Relaxed structures from a DFT study of HCN adsorbed on Al/Co-terminated CoAl(110) precovered with 14.3 Al per nm²

They can include metastable forms and reference structures, such as a clean host or a free molecule. Learned potentials proposed many of the starting structures, and made any amorphous part.

A slab (Al45CCo32HN), relaxed in rev-vdW-DF2 with the first 32 atoms held:
80
Lattice="9.8332 0 0 -3.2777 9.2708 0 0 0 25" pbc="T T F"
Al 0 0 6
Co 2.458 0 6
Al 4.917 0 6
Co 7.375 0 6
Co -0.819 2.318 6
Al 1.639 2.318 6
Co 4.097 2.318 6
Al 6.555 2.318 6
Al -1.639 4.635 6
Co 0.819 4.635 6
Al 3.278 4.635 6
Co 5.736 4.635 6
Co -2.458 6.953 6
Al 0 6.953 6
Co 2.458 6.953 6
Al 4.917 6.953 6
Co 0.819 1.159 8.007
Al 3.278 1.159 8.007
Co 5.736 1.159 8.007
Al 8.194 1.159 8.007
Al 0 3.477 8.007
Co 2.458 3.477 8.007
Al 4.917 3.477 8.007
Co 7.375 3.477 8.007
Co -0.819 5.794 8.007
Al 1.639 5.794 8.007
Co 4.097 5.794 8.007
Al 6.555 5.794 8.007
Al -1.639 8.112 8.007
Co 0.819 8.112 8.007
Al 3.278 8.112 8.007
Co 5.736 8.112 8.007
Al -0.001 0.005 9.995
Co 2.46 0 9.993
Al 1.637 2.321 10
Co 4.099 2.307 10.013
Al 6.559 2.318 10.028
Co 9.003 2.332 10.009
Co 0.816 4.641 10.014
Al 3.287 4.634 10.027
Co 5.741 4.631 10.028
Al 8.188 4.638 10.032
Co 2.467 6.947 10.011
Al 4.921 6.941 10.027
Co -2.453 6.957 10.009
Al -0.001 6.952 10
Al 1.644 9.266 10.003
Co 4.101 9.263 10.008
Al 3.254 1.118 12.035
Co 5.745 1.112 12.038
Co 0.804 1.178 11.976
Al 8.199 1.163 12.018
Co 2.442 3.445 12.029
Al 4.896 3.43 12.018
Al -0.025 3.495 12.028
Al 1.664 5.796 12.014
Al 6.59 5.835 12.029
Al -1.629 8.148 12.026
Co 0.815 8.101 11.995
Al 3.305 8.072 12.029
Co 5.767 8.138 12.027
Co 7.338 3.493 12.13
Co -0.792 5.82 12.065
Co 4.146 5.751 12.113
Al -0.01 0.046 14.017
Al 1.543 2.344 13.971
Al 0.027 7.002 13.992
Al 1.708 9.192 13.97
Al 6.629 2.086 14.069
Al 2.99 4.625 14.069
Al -1.546 4.766 14.088
Al 5.004 7.14 14.062
Al 5.675 4.6 14.444
Al 4.077 2.313 14.812
Al -0.839 2.451 14.992
Al 2.206 0.085 15.328
Al 2.876 6.787 15.414
N 1.434 7.926 15.378
C 0.072 7.875 15.857
H -0.117 7.185 16.694

A slab (Al45CCo32HN), relaxed in rev-vdW-DF2 with the first 32 atoms held:
80
Lattice="9.8332 0 0 -3.2777 9.2708 0 0 0 25" pbc="T T F"
Al 0 0 6
Co 2.458 0 6
Al 4.917 0 6
Co 7.375 0 6
Co -0.819 2.318 6
Al 1.639 2.318 6
Co 4.097 2.318 6
Al 6.555 2.318 6
Al -1.639 4.635 6
Co 0.819 4.635 6
Al 3.278 4.635 6
Co 5.736 4.635 6
Co -2.458 6.953 6
Al 0 6.953 6
Co 2.458 6.953 6
Al 4.917 6.953 6
Co 0.819 1.159 8.007
Al 3.278 1.159 8.007
Co 5.736 1.159 8.007
Al 8.194 1.159 8.007
Al 0 3.477 8.007
Co 2.458 3.477 8.007
Al 4.917 3.477 8.007
Co 7.375 3.477 8.007
Co -0.819 5.794 8.007
Al 1.639 5.794 8.007
Co 4.097 5.794 8.007
Al 6.555 5.794 8.007
Al -1.639 8.112 8.007
Co 0.819 8.112 8.007
Al 3.278 8.112 8.007
Co 5.736 8.112 8.007
Co -0.819 2.318 9.994
Al 1.641 2.311 10.002
Co 4.096 2.313 10.019
Al 6.554 2.323 10.014
Co 0.814 4.639 10.002
Al 3.279 4.639 10.011
Co 5.733 4.636 10.015
Al 8.182 4.64 10.017
Co -2.456 6.956 10.017
Al -0.002 6.954 10.02
Co 2.462 6.952 10.012
Al 4.919 6.952 10.017
Al -3.271 9.268 10.01
Co -0.815 9.269 10.015
Al 1.642 9.268 10.02
Co 4.098 9.268 10.005
Co 0.828 1.164 12.035
Co 5.766 1.164 12.042
Al 8.211 1.164 11.986
Al -0.036 3.482 11.972
Co 2.445 3.476 12.01
Al 4.906 3.466 12.038
Al 1.624 5.793 12.033
Co 4.105 5.794 12.046
Al 6.564 5.809 12.048
Co 0.829 8.093 12.032
Co 5.738 8.114 12.041
Al 3.289 1.142 12.052
Co 7.339 3.492 12.055
Co -0.831 5.793 12.068
Al -1.637 8.122 12.059
Al 3.286 8.118 12.05
Al 1.542 2.445 13.909
Al 4.917 0.035 14.035
Al 3.165 4.666 13.993
Al 6.428 9.266 14.034
Al 6.768 2.15 14.069
Al -1.491 4.549 14.087
Al -0.075 6.925 14.07
Al 4.948 7.016 14.06
Al 5.739 4.572 14.714
Al 2.438 6.977 14.896
Al 2.338 0.008 15.096
Al 4.103 2.309 15.105
Al -0.688 2.252 15.447
N 2.342 1.817 15.714
C 1.184 2.646 15.932
H 1.411 3.641 16.348

A slab (Al45CCo32HN), relaxed in rev-vdW-DF2 with the first 32 atoms held:
80
Lattice="9.8332 0 0 -3.2777 9.2708 0 0 0 25" pbc="T T F"
Al 0 0 6
Co 2.458 0 6
Al 4.917 0 6
Co 7.375 0 6
Co -0.819 2.318 6
Al 1.639 2.318 6
Co 4.097 2.318 6
Al 6.555 2.318 6
Al -1.639 4.635 6
Co 0.819 4.635 6
Al 3.278 4.635 6
Co 5.736 4.635 6
Co -2.458 6.953 6
Al 0 6.953 6
Co 2.458 6.953 6
Al 4.917 6.953 6
Co 0.819 1.159 8.007
Al 3.278 1.159 8.007
Co 5.736 1.159 8.007
Al 8.194 1.159 8.007
Al 0 3.477 8.007
Co 2.458 3.477 8.007
Al 4.917 3.477 8.007
Co 7.375 3.477 8.007
Co -0.819 5.794 8.007
Al 1.639 5.794 8.007
Co 4.097 5.794 8.007
Al 6.555 5.794 8.007
Al -1.639 8.112 8.007
Co 0.819 8.112 8.007
Al 3.278 8.112 8.007
Co 5.736 8.112 8.007
Co 2.457 0.001 10.014
Al 4.911 0.006 10.026
Co -0.809 2.307 10.009
Al 1.639 2.32 10.018
Co 4.103 2.331 10.015
Al 6.556 2.31 10.022
Co 0.816 4.643 10.007
Al 3.276 4.642 10.002
Co 5.735 4.636 10.008
Al 8.192 4.625 10.008
Al 4.923 6.949 10.007
Co 7.371 6.941 10.016
Al -0.004 6.961 10.024
Co 2.446 6.955 9.994
Al -3.267 9.261 10.022
Co 4.103 9.27 10.005
Al 3.259 8.098 11.94
Al 8.235 1.127 12.002
Al 3.293 1.178 11.989
Co 7.399 3.447 12.015
Al 0.017 3.47 12.027
Co 2.48 3.505 12.03
Al 4.959 3.5 12.04
Co -0.828 5.759 12.03
Al 1.633 5.831 12.031
Co 4.091 5.793 12.01
Al -1.651 8.075 12.027
Co 0.852 1.145 12.087
Co 5.739 1.165 12.106
Al 6.552 5.769 12.069
Co 0.777 8.147 12.088
Co 5.742 8.078 12.071
Al 6.794 2.153 14.02
Al 1.649 2.459 14.025
Al -1.587 4.605 14.044
Al 3.21 4.723 14.003
Al -0.06 6.782 14.035
Al 4.701 7.111 14.007
Al 2.074 9.013 14.11
Al 6.527 9.177 14.078
Al 2.623 0.004 14.473
Al 4.261 2.167 14.58
Al -0.683 2.254 15.05
Al 5.925 4.492 15.077
N 4.599 5.759 15.368
Al 1.946 6.863 15.571
C 3.299 5.526 15.931
H 3.248 4.749 16.708

A slab (Al45CCo32HN), relaxed in rev-vdW-DF2 with the first 32 atoms held:
80
Lattice="9.8332 0 0 -3.2777 9.2708 0 0 0 25" pbc="T T F"
Al 0 0 6
Co 2.458 0 6
Al 4.917 0 6
Co 7.375 0 6
Co -0.819 2.318 6
Al 1.639 2.318 6
Co 4.097 2.318 6
Al 6.555 2.318 6
Al -1.639 4.635 6
Co 0.819 4.635 6
Al 3.278 4.635 6
Co 5.736 4.635 6
Co -2.458 6.953 6
Al 0 6.953 6
Co 2.458 6.953 6
Al 4.917 6.953 6
Co 0.819 1.159 8.007
Al 3.278 1.159 8.007
Co 5.736 1.159 8.007
Al 8.194 1.159 8.007
Al 0 3.477 8.007
Co 2.458 3.477 8.007
Al 4.917 3.477 8.007
Co 7.375 3.477 8.007
Co -0.819 5.794 8.007
Al 1.639 5.794 8.007
Co 4.097 5.794 8.007
Al 6.555 5.794 8.007
Al -1.639 8.112 8.007
Co 0.819 8.112 8.007
Al 3.278 8.112 8.007
Co 5.736 8.112 8.007
Al 0.006 0.003 10.035
Co 2.459 0.001 10.023
Co -0.81 2.31 10.025
Al 1.633 2.311 10.026
Co 4.096 2.315 9.989
Al 6.567 2.315 9.998
Al -1.633 4.631 10.005
Co 0.815 4.64 10.015
Al 3.271 4.645 9.998
Co 5.737 4.636 9.976
Co -2.459 6.952 10
Al 0.001 6.96 10.035
Co 2.448 6.96 10.025
Al 4.911 6.957 10.005
Al 1.634 9.263 10.025
Co 4.103 9.268 10.015
Al 3.304 1.196 12.04
Co 5.756 1.169 11.992
Co 2.462 3.499 11.992
Al 4.927 3.491 11.961
Co 7.395 3.467 12.008
Co -0.846 5.784 12.039
Co 4.082 5.81 12.008
Al 6.535 5.766 11.981
Al -1.659 8.084 12.038
Co 5.735 8.083 12.039
Co 0.848 1.148 12.111
Al 8.195 1.145 12.073
Al 0.001 3.49 12.066
Al 1.625 5.79 12.073
Co 0.799 8.136 12.11
Al 3.29 8.117 12.066
Al 6.417 2.416 13.988
Al 3.418 4.537 13.988
Al 5.124 0.078 14.056
Al 1.643 2.541 14.056
Al 8.009 4.741 14.054
Al -0.049 6.775 14.086
Al 5.077 6.813 14.054
Al 6.403 9.165 14.086
Al 2.457 -0.001 14.531
Al 8.974 2.328 14.766
Al 2.481 6.919 14.767
Al 3.991 2.168 15.418
Al 5.728 4.622 15.533
N 4.375 2.714 17.176
C 5.103 3.742 17.304
H 5.363 4.111 18.32

A slab (Al45CCo32HN), relaxed in rev-vdW-DF2 with the first 32 atoms held:
80
Lattice="9.8332 0 0 -3.2777 9.2708 0 0 0 25" pbc="T T F"
Al 0 0 6
Co 2.458 0 6
Al 4.917 0 6
Co 7.375 0 6
Co -0.819 2.318 6
Al 1.639 2.318 6
Co 4.097 2.318 6
Al 6.555 2.318 6
Al -1.639 4.635 6
Co 0.819 4.635 6
Al 3.278 4.635 6
Co 5.736 4.635 6
Co -2.458 6.953 6
Al 0 6.953 6
Co 2.458 6.953 6
Al 4.917 6.953 6
Co 0.819 1.159 8.007
Al 3.278 1.159 8.007
Co 5.736 1.159 8.007
Al 8.194 1.159 8.007
Al 0 3.477 8.007
Co 2.458 3.477 8.007
Al 4.917 3.477 8.007
Co 7.375 3.477 8.007
Co -0.819 5.794 8.007
Al 1.639 5.794 8.007
Co 4.097 5.794 8.007
Al 6.555 5.794 8.007
Al -1.639 8.112 8.007
Co 0.819 8.112 8.007
Al 3.278 8.112 8.007
Co 5.736 8.112 8.007
Al 4.917 0.005 10.021
Co 7.373 0.002 10.016
Al 1.637 2.307 10.007
Co 4.105 2.325 10.012
Al 6.553 2.32 10.024
Co 9.009 2.314 10.003
Al -1.639 4.635 10.018
Co 0.819 4.636 10.003
Al 3.285 4.643 9.999
Co 5.745 4.636 10.013
Co 7.375 6.942 10.022
Al -0.002 6.956 10.016
Co 2.455 6.965 10.005
Al 4.917 6.954 10.013
Co -0.824 9.263 10.009
Al 6.556 9.262 10.018
Co 0.838 1.111 12.049
Al 3.269 1.16 11.996
Al 8.213 1.165 12.007
Al 0.004 3.456 11.983
Co 2.477 3.486 11.993
Al 4.942 3.513 12.049
Al 1.633 5.807 12.004
Co 4.078 5.808 12.006
Al -1.663 8.08 12.041
Al 3.288 8.109 12.041
Co 5.722 1.171 12.076
Co 7.383 3.486 12.065
Co -0.802 5.79 12.068
Al 6.548 5.775 12.062
Co 0.802 8.132 12.054
Co 5.729 8.094 12.054
Al 6.731 2.172 14.039
Al 1.532 2.51 13.952
Al -1.486 4.649 14.006
Al 3.163 4.671 13.968
Al 9.561 0.045 14.082
Al 0.054 6.903 14.065
Al 5.03 6.908 14.062
Al 1.792 9.185 14.058
Al 2.358 0.039 14.565
Al 4.036 2.251 14.557
Al 2.531 6.922 15.023
Al 5.557 4.573 15.104
Al -0.458 2.287 15.425
N 8.241 3.717 15.635
C 6.866 3.266 15.798
H 6.649 2.722 16.733
